| crystal | space group | method | V/N [Å³/atom] |
|---|---|---|---|
| ZrTi2Ge | Cmcm, No. 63 | r2SCAN meta-GGA | 18 |